DFT results

When Br3 Sb1 (Pnma, no. 62) is calculated with GLLB-SC, the computed difference between the direct and fundamental band gaps (GLLB-SC) is 0.10 eV.

When cubic KTaO$_{3}$ is calculated with GLLB-SC, the computed difference between the direct and fundamental band gaps (GLLB-SC) is 0.54 eV.